harmonic transition-state theory on r2SCAN+rVV10//rev-vdW-DF2 predicts that the decomposition of surface-bound CHC to surface-bound C2 and hydrogen adatom on Ir(100) (remark: the same calculation in rev-vdW-DF2 missed its lab check on barriers) has a log10 of the forward rate constant in s⁻¹ (200 °C) of -0.4, a log10 of the forward rate constant in s⁻¹ (300 °C) of 2.0, a log10 of the forward rate constant in s⁻¹ (400 °C) of 3.7 and a log10 of the backward rate constant in s⁻¹ (300 °C, per site at unit coverages) of 7.1.
harmonic transition-state theory on rev-vdW-DF2 predicts that the reaction CH3CH2CH2CH3* → CH3CH2CH2CH2* + H* on Rh(100) (remark: this method missed its lab check on barriers) has a log10 of the forward rate constant in s⁻¹ (200 °C) of 8.4, a log10 of the forward rate constant in s⁻¹ (300 °C) of 9.0, a log10 of the forward rate constant in s⁻¹ (400 °C) of 9.5, a log10 of the backward rate constant in s⁻¹ (300 °C, per site at unit coverages) of 8.0 and a log10 of the reaction probability per collision from the gas (300 °C) of -1.7.
harmonic transition-state theory on rev-vdW-DF2 gives AlH(CH3)2(ad) → Al(CH3)2(ad) + H(ad) on Al/Co-terminated CoAl(110) precovered with 6.6 × 10¹⁴ Cl atoms/cm² (0.91 nm² cell) (remark: this method missed its lab check on clean surfaces' barriers) a log10 of the forward rate constant in s⁻¹ (200 °C) of 11.1, a log10 of the forward rate constant in s⁻¹ (300 °C) of 11.5, a log10 of the forward rate constant in s⁻¹ (400 °C) of 11.7, a log10 of the backward rate constant in s⁻¹ (300 °C, per site at unit coverages) of 8.9 and a log10 of the reaction probability per collision from the gas (300 °C, if the layer doesn't block it) of 0.0.
harmonic transition-state theory on r2SCAN+rVV10//rev-vdW-DF2 predicts that the reaction Co(acac)2* → Co(CH3C(O)CHC(CH2)O)(acac)* + H* on Si-terminated CoSi2(111) precovered with 4.0 CH3 per nm² (1.49 nm² cell, acac: acetylacetonate) (remark: the same calculation in rev-vdW-DF2 missed its lab check on clean surfaces' barriers; the surface itself rearranges; may be too fast, as any rise to the separated fragments isn't counted; may be bound too weakly, as this method favours another spin) has a log10 of the forward rate constant in s⁻¹ (200 °C) of 9.2, a log10 of the forward rate constant in s⁻¹ (300 °C) of 10.1, a log10 of the forward rate constant in s⁻¹ (400 °C) of 10.7 and a log10 of the reaction probability per collision from the gas (300 °C, if the layer doesn't block it) of 0.0.
harmonic transition-state theory on rev-vdW-DF2 predicts that the reaction between surface-bound Ta(CH3)2(NH)Cl2 and one hydrogen adatom to give Ta(CH3)(NH)Cl2 and CH4, both adsorbed, on the N-terminated (10-11) face of epsilon-phase TaN (remark: this method missed its lab check on barriers; a lower path, on which other bonds change too, may exist; the barrier may be far too high, as the path may not begin at the reactant's lowest pose) has a log10 of the forward rate constant in s⁻¹ (200 °C, per site at unit coverages) of -8.5, a log10 of the forward rate constant in s⁻¹ (300 °C, per site at unit coverages) of -4.7 and a log10 of the forward rate constant in s⁻¹ (400 °C, per site at unit coverages) of -2.0.
harmonic transition-state theory on optB88-vdW//rev-vdW-DF2 gives the reaction cod* + O* → cyclo[CH2CH2CHCHCH2CHCHCH]* + OH* on Pt(111) (cod: 1,5-cyclooctadiene) (remark: the same calculation in rev-vdW-DF2 missed its lab check on barriers) a log10 of the forward rate constant in s⁻¹ (200 °C, per site at unit coverages) of 3.6, a log10 of the forward rate constant in s⁻¹ (300 °C, per site at unit coverages) of 5.2, a log10 of the forward rate constant in s⁻¹ (400 °C, per site at unit coverages) of 6.4 and a log10 of the backward rate constant in s⁻¹ (300 °C, per site at unit coverages) of 2.9.
harmonic transition-state theory on optB88-vdW//rev-vdW-DF2 predicts that MoH2Cp2* → MoH2(Cp)* + (Cp)* on Mo(110) at a H precoverage of 4.6 nm⁻² (1.75 nm² cell) (remark: the same calculation in rev-vdW-DF2 missed its lab check on clean surfaces' barriers; an adsorbate's ring lies on the surface, and has nearly left its metal; may be too fast, as any rise to the separated fragments isn't counted) has a log10 of the forward rate constant in s⁻¹ (200 °C) of 10.6, a log10 of the forward rate constant in s⁻¹ (300 °C) of 11.0 and a log10 of the forward rate constant in s⁻¹ (400 °C) of 11.3.
harmonic transition-state theory on optB88-vdW//rev-vdW-DF2 gives the reaction Al(N(CH3)2)I* → Al(N(CH3)2)* + I* on Al/Cu-terminated η2-CuAl(001) (axes b < c < a) (remark: the same calculation in rev-vdW-DF2 missed its lab check on barriers) a log10 of the forward rate constant in s⁻¹ (200 °C) of 8.1, a log10 of the forward rate constant in s⁻¹ (300 °C) of 8.8, a log10 of the forward rate constant in s⁻¹ (400 °C) of 9.4 and a log10 of the backward rate constant in s⁻¹ (300 °C, per site at unit coverages) of 9.6.